Calculated properties

compound	space group	system	method	remark	result
trigonal MgPd₂Si₂Sr	P-3m1	-	r2SCAN	-	density of states within about 0.4 eV of the Fermi level 0.378 states/eV per atom
tetragonal BaGe₂PtSn	I4mm	-	HISS	-	density of states within about 0.4 eV of the Fermi level 0.293 states/eV per atom
tetragonal Ba₂Cu₃MgSb₄	P-4m2	-	TASK	-	density of states within about 0.4 eV of the Fermi level 0.121 states/eV per atom
tetragonal CoGa₂Ni	P4/mmm	(4,4) superlattice	HSE06	-	density of states within about 0.4 eV of the Fermi level 0.294 states/eV per atom
orthorhombic FeRu₂Sc₃	Cmmm	-	PBEsol	-	density of states within about 0.4 eV of the Fermi level 1.022 states/eV per atom; spin polarisation near the Fermi level -48.04 %; largest spin moment on one atom 1.792 μB
cubic ordered Mo₃Mg₀.₅Cd₀.₅	Pm-3	(1,1) superlattice	r2SCAN	doubtful: the average over energy may be far from the value at the Fermi level itself, and can even change the other way	density of states within about 0.4 eV of the Fermi level 0.528 states/eV per atom
tetragonal FePt₂V	P4/mmm	-	rMS-RPBEl	doubtful	density of states within about 0.4 eV of the Fermi level 0.602 states/eV per atom; spin polarisation near the Fermi level -72.22 %; largest spin moment on one atom 2.777 μB
tetragonal ordered Ta₀.₅Nb₀.₅Zn₂Tl	P4/mmm	(2,2) superlattice	r2SCAN	-	density of states within about 0.4 eV of the Fermi level 0.265 states/eV per atom
monoclinic AlAu₂BaGa	P2₁/m	(2,2) superlattice	PBEsol	doubtful: differences from other cells or methods may come from unequal k-meshes, smearings or other settings	density of states within about 0.4 eV of the Fermi level 0.539 states/eV per atom
trigonal Au₆CuIn₂Pd	P3m1	(2,2) superlattice	HSE06	-	density of states within about 0.4 eV of the Fermi level 0.284 states/eV per atom
trigonal NbSSe	P3m1	(3,3) superlattice	OFR2	-	density of states within about 0.4 eV of the Fermi level 0.550 states/eV per atom
Ta6FeRu	Amm2	1 + 1 superlattice	OFR2	-	density of states within about 0.4 eV of the Fermi level 0.692 states/eV per atom